* methyl-terminated amorphous SiO2 with residual OH (2.8 Si-CH3 and 1.4 OH per nm²), a model of SiOCH, reaction O-H* + Ru(EtCp)2 → O-Ru(EtCp)* + EtCpH (Ru(EtCp)2 = bis(ethylcyclopentadienyl)ruthenium) at a full inhibitor layer of butyl(dimethylamino)dimethylsilane (bound by SiMe2(nBu)(NMe2) + H* → SiC6H15* + C2H7N; 0.7 per nm²), lateral cell area 1.45 nm², under 10 Pa of gas: transition-state theory on optB88-vdW//r²SCAN+rVV10 (remark: not checked against measurements; one patch of a glass that a learned potential made; the slab may have a lower form; with estimated vibrations) Arrhenius activation energy referenced to the adsorbed state at 250 °C 2.35 eV, log10 of the forward rate constant from the adsorbed state (s⁻¹) at 250 °C -9.4, lg(k_rev/s⁻¹), T = 250 °C 6.6, Arrhenius activation energy for desorption of the gaseous product at 250 °C 1.61 eV, log10[k_des(product) (s⁻¹)] at 250 °C 3.7, log10 of the fraction of impinging molecules that react at 250 °C -23.0